When C12H12CdCl2N4 (P-1) is calculated with r²SCAN+rVV10, the volume is 10.4 Å³ per atom. We ran DFT (r2SCAN) on CuIn3 (Pnma) and found that its volume is 21.7 Å³ per atom. When Ba4PdZn (C2/c) is calculated with DFT (r2SCAN), the volume is 44.8 Å³ per atom. When CsRbIn2I6 (R3) is calculated with r²SCAN+rVV10, the volume is 44.2 Å³ per atom. We ran r²SCAN+rVV10 on InSb3 (P4/nmm) and found that its volume is 29.4 Å³ per atom. We ran r²SCAN+U+rVV10 on Rb2CdVCl6 (Fm-3m) and found that its volume is 26.1 Å³ per atom. When Mg2HfRh4Sn (P4/mmm) is calculated with DFT (r2SCAN), the volume is 15.7 Å³ per atom. When IrZn2Si (P63/mmc) is calculated with DFT (r2SCAN), the volume is 14.7 Å³ per atom. When NaCu3F8 (P-1) is calculated with DFT (r2SCAN), the volume is 11.6 Å³ per atom. When MnFeCo6 (Amm2) is calculated with DFT (r2SCAN), the volume is 11.4 Å³ per atom. When Cs2Cu3PdF12 (R-3m) is calculated with r²SCAN+U, the volume is 15.9 Å³ per atom. We ran DFT (r2SCAN) on ordered NaHg0.5Cd0.5F4 (P-1) and found that its volume is 13.4 Å³ per atom. When UGeCl6 (R-3) is calculated with r²SCAN+U, the volume is 28.4 Å³ per atom. When Y6Ni2Cu (Immm) is calculated with DFT (r2SCAN), the volume is 24.2 Å³ per atom. When Y2SnTe (I41/amd) is calculated with r²SCAN+rVV10, the volume is 29.6 Å³ per atom. When MgZn4In (F-43m) is calculated with DFT (r2SCAN), the volume is 17.0 Å³ per atom.